First-principles data

formula & symmetry & system & functional & result \\
\hline
W18O53(O2) & P-1 & - & DFT-HSE06 & calculated minimum vertical gap between the valence and conduction bands 2.45 eV \\
tetragonal InNa₇Cl₈ & P4/mmm, #123 & - & r2SCAN+rVV10 & magnetic moment per atom 0.00 Bohr magnetons per atom \\
hexagonal Cu₁₉Ba₂Li₁₀ & P6̄m2, #187 & - & DFT-r2SCAN & shear modulus G 21 GPa; Young's modulus (Y) 54 GPa \\
CeThTi6O16 & Cm & - & DFT-HSE06 & calculated minimum vertical gap between the valence and conduction bands 3.16 eV \\
monoclinic Pd₇AgO₁₂ & P2/m, #10 & - & r2SCAN+U & theoretical density 7.60 g/cc; energy above the convex hull of competing phases 38 meV atom⁻¹ \\
MoBe2 & P63/mmc & (20-23) surface & DFT-r2SCAN & γ_surf 3.29 J m⁻² \\
orthorhombic ordered K₀.₂₅Na₀.₇₅SnOF₃ & Pmc2₁, #26 & - & DFT-HSE06 & calculated minimum vertical gap between the valence and conduction bands 4.85 eV; bandgap calculated with spin–orbit coupling (SOC) 4.85 eV; theoretical density 4.06 g/cc; energy above the convex hull of competing phases 90 meV atom⁻¹ \\
rhombohedral LaCaPTe & R3m, #160 & - & HSE06+D3 & calculated minimum vertical gap between the valence and conduction bands 1.94 eV; theoretical density 4.94 g/cc; energy above the convex hull of competing phases 60 meV atom⁻¹ \\
CsSb2O4(PO4) & C2/m & - & DD-r2SCANH with spin-orbit coupling & calculated bandgap energy 6.26 eV \\
trigonal Ti₅NaO₄ & P3̄m1, #164 & - & r2SCAN+rVV10 & enthalpy of formation -2.31 eV/atom \\
trigonal BeMg₁₁B₁₈O₃₉ & P3m1, #156 & - & DFT-r2SCAN & magnetic moment per atom 0.00 Bohr magnetons per atom \\
orthorhombic Mo₃Ge₂Si₄ & Fmmm, #69 & compare: mixture & RPBE & GGA-RPBE atomic volume 14.37 Å^3/atom; E_form (GGA-RPBE) -0.317 eV/atom \\
MoO3 & Cmcm & - & DFT-HSE06 & magnetic moment per atom 0.00 Bohr magnetons per atom \\
monoclinic VTiO₄ & P2₁/m, #11 & - & r2SCAN+rVV10 & enthalpy of formation -3.00 eV/atom \\
tetragonal KSc(C₂O₄)₂·4H₂O & I4₁/a, #88 & - & DFT-r2SCAN & bulk elastic modulus 40 GPa \\
hexagonal Al₄Zr₅ & P6₃/mcm, #193 & - & DFT-PBEsol & magnetic moment per atom 0.00 Bohr magnetons per atom \\